Simulation summary

[EAM (force field)] FeCo2Pt6Ni3 (space group C2/m): average volume per atom = 13 Å3/atom
[PET-MAD-S 1.6 (machine-learned potential)] RaPbSO6 (space group P312): average volume per atom = 15 Å3/atom
[MACE-MPA-0 (machine-learned potential)] NiAg5 (space group Cmmm), +0.75% biaxial strain in the (001) plane: average volume per atom = 17 Å3/atom
[r2SCAN+rVV10] Ti3VO6 (space group R3): average volume per atom = 10 Å3/atom
[HSE06] Nb4VCrC2N4 (space group Cm), +3% (100) biaxial strain: average volume per atom = 10 Å3/atom
[PET-OMAD-S (machine-learned potential)] Na2MgGeTe4 (space group I-42m): average volume per atom = 28 Å3/atom
[PBEsol] MoGeC2 (space group P3m1): average volume per atom = 12 Å3/atom
[r2SCAN] TiMnRhGe (space group F-43m), -1.6% (001) biaxial strain: average volume per atom = 13 Å3/atom
[rev-vdW-DF2] CaLaTeSe (space group R3m): average volume per atom = 30 Å3/atom
[r2SCAN] TaNbBi2 (space group Pmm2): average volume per atom = 23 Å3/atom
[MACE-MPA-0+D3(BJ) (machine-learned potential)] CaLa2ZrO6 (space group R3): average volume per atom = 15 Å3/atom
[HSE06] CuHf2As3 (space group P-4m2): average volume per atom = 18 Å3/atom